{"compound": "ordered CdS0.5Se0.5", "space_group": "P-4m2, No. 115", "system": "Te at the Se position (Te_{Se}), site fraction 1/8", "method": "RS-DDH", "computed maximum bandgap in the neighbourhood of the Fermi energy [eV]": 1.723, "computed highest occupied to lowest unoccupied eigenvalue gap [eV]": 1.723}